4H-SiC, Ni_Si, 4H polytype, charge 0, spin 1, on the hexagonal site of Si, about Cs symmetry, nucleus: C with 3 Si at 1.86 Å and 1 Ni at 1.97 Å, 1.97 Å from the atom with the most spin; PBEsol on HSE06 geometries; isotropic ¹³C hyperfine coupling a: 25.0 MHz; axial ¹³C hyperfine coupling b (A∥ = a + 2b): 9.59 MHz; net spin on the atom (in its Voronoi cell): 0.231 electrons